DFT results

According to PBEsol, the band of the Si-H stretch of SiH bonded to Ge (one mode per cell) at the reacting site after the step SiH2Cl* → SiH* + HCl(g) (at two bonded surface atoms (Ge-SiH2Cl and Ge-H)) on Si(110) surface with all other sites capped by H (1.3 nm² per periodic cell) (remark: not checked against measurements; the product may have lower forms) has an IR intensity per cell with the field normal to the surface of 4.9 km/mol.
At the PBEsol level, the band of the antisymmetric Si-O stretch of O bonded to two Si (the highest in wavenumber of 3 such; one mode per cell) on amorphous SiO₂ surface carrying 2.1 × 10¹⁴ OSi(CH3)3/cm² and 2.1 × 10¹⁴ OH/cm² (1.5 nm² per periodic cell) (remark: not checked against measurements; one small patch, and a learned potential made the glass; rough, from few k-points) shows an absolute IR intensity A per cell (E ∥ surface, both directions summed) of 320 km/mol.